formula  system  method  remark  result
BHCl$_2$(ads) → BCl$_2$(ads) + H(ads) on the Cu(111) surface  -  r2SCAN+rVV10//rev-vdW-DF2  not checked against measurements  reaction energy (each species adsorbed separately) 0.30 eV
otherwise H-covered Si(001)-(2×1) with SB steps (nonrebonded)  reaction Cl* + H* → HCl(g) (recombinative desorption) at two neighbouring atoms of a step's edge (Ge-Cl and Ge-H), 4.73 nm² supercell  HSE06-D3(BJ)//r2SCAN+rVV10 with a CCSD(T) cluster correction  not checked against measurements; a state with two lone dangling bonds may have a lower, spin-polarized form  reaction energy (to the adsorbed products, before desorption) 2.23 eV
reaction Ti(NH3)Cp2* → Ti(NH3)(Cp)* + (Cp)* on N/Ti-terminated TiN(100)  -  RPBE//rev-vdW-DF2  this method puts whole depositions too far uphill  reaction energy (each species adsorbed separately) -0.12 eV
Si(100) (2×1) dimer surface, one OH and one H per dimer, OH on the same-side atom of successive dimers  reaction O-H* + O-SiH2Cl* → (O)2SiH2* + HCl (later ligand exchange; following O-H* + SiH2Cl2 → O-SiH2Cl* + HCl; the grafted Si is bonded to one O of the surface), 1.18 nm² supercell  ωB97M-V//r2SCAN+rVV10  not checked against measurements  reaction energy (to the separated products) 0.55 eV; reaction energy (to the adsorbed products, before desorption) 0.26 eV; desorption energy of the gaseous product 0.29 eV